Simulation summary

At the r2SCAN on r2SCAN+rVV10 geometries level, a slab model of the orthorhombic Pca21 Hf0.5Zr0.5O2 (100) surface (free-standing, 6 cation layers) (polar axis c, Hf and Zr in alternate planes, 1×2 cell, bare, doped with 1 N for O and 1 F for O per 51 Å² cell, dopants in the middle layers) (remark: not checked against measurements; the doped film is only metastable) shows a solution energy (taking up HF and NH3 and giving off H2O) of 1.953 eV per N.